Computed values

When the (112) facet of MgCuAl2 [No. 63] is calculated with r2SCAN, the electron work function is 4.2 eV.
We ran r2SCAN on the (121) facet of CaPd5As2 [No. 71] and found that its E_surf is 1.0 J/m2.